DFT results

CaAg₂ [Imma, #74] was studied in DFT-r2SCAN, where its intermediate-to-maximum principal plasma frequency ratio equals 0.85, its flat-surface solar absorptance equals 28 %, its localized surface plasmon resonance quality factor −ε1/ε2 at 1064 nm equals 0.84, its reflectance (1064 nm) equals 73 % and its reflectance difference between polarizations at 1064 nm equals 8 points.
PtHfTe4 [P21/m] was studied in vdW-DF3-opt2, where its atomic volume equals 28 Å3/atom.
Within r2SCAN+rVV10 with the gap of G0W0@r2SCAN, with independent particles, CsRbMgCd₂Te₄ [Ima2, #46] (gap: G0W0, wavelength: 248, period: 100, width: 30, height: 150) is found to have a n_film(248 nm) of 2.94 and an Im(ñ) of the film at 248 nm of 1.18.
Within DFT-r2SCAN, the (010) surface of TlNO3-III [Pnma] is found to have an ionization potential of 6.1 eV.
Within r2SCAN+rVV10, Be₇SnTe₈ [P3m1, #156] is found to have a B0 of 56 GPa.
Within DFT-r2SCAN, Ni9In7Ga2 [P6/mmm] is found to have an energy relative to competing phases of 0 meV per atom and a density of states at the Fermi energy of 0.41 per eV per atom.
Rb₂MgCl₄ [Pnma, #62] (temperature: 300) was studied in Boltzmann equation in r2SCAN, where its mean fractional phonon linewidth at T = 300 K from r²SCAN Boltzmann transport calculations equals 8.31 %.
Within r2SCAN+U, VWO5 [P-1] is found to have a modulus of rigidity of 78 GPa and an elastic modulus of 194 GPa.
Within DFT-r2SCAN, Sr2Ti3SnO9 [Pm] is found to have a magnetic moment of 0.0 μB per atom.
Within G0W0 with spin-orbit coupling, Ba2SbI [R-3m] is found to have a calculated Eg of 1.8 eV.
MgHf₆N₈ [Fm3̄m, #225] was studied in DFT-r2SCAN, where its calculated Eg equals 0.0 eV.
Within r2SCAN with independent particles and HSE06's gap, Bi8TiF6 [P21/m] (gap: HSE06, wavelength: 193, thickness: 500) is found to have a variation of the optical absorption onset with polarisation of 0.31 eV, an absorption coefficient at 193 nm of 94.19 per μm, a photovoltaic efficiency limit for an absorber thickness of 500 nm of 21.8 % and an independent-particle electronic dielectric constant of 11.41.
diiridium phosphide(100) [Fm3̄m, #225] was studied in DFT-PBEsol, where its γ_surf equals 2.1 J m-2.
Within DFT-r2SCAN, rocksaline MgWN₂ is found to have a magnetic moment of 0.0 μB per atom.
B₄O₃N₂ [P2₁/m, #11] was studied in r2SCAN+rVV10, where its B0 equals 96 GPa.
SrHfTaVCo₂RuSb₄ [R3m, #160] was studied in DFT-PBEsol, where its formation energy per atom equals -0.5 eV/atom.